Simulation summary

When CrCl2 (Pnnm) is measured, the formation enthalpy is -94.56 kcal/mol (298 K). With HSE06+D3, we obtain for chromium(II) chloride (Pnnm, no. 58) (remark: D3 may have made this false) an energy of formation of -1.59 eV per atom.
With r2SCAN+rVV10, corrected for spin-orbit coupling, we obtain for TlSe-type thallium indium ditelluride an energy of formation of -0.44 eV per atom.